Calculations on a Zn atom (bonded to 4 O at 1.93 to 2.01 Å) in amorphous InGaZnO4 with a low mass density of 5.53 g cm⁻³ (quenched structure 4, no defects) with r2SCAN with semicore states (remark: such values missed their lab check; a learned potential made the glass) yield a ⁶⁷Zn quadrupole coupling C_Q (eQV_zz/h) of -17.5 MHz.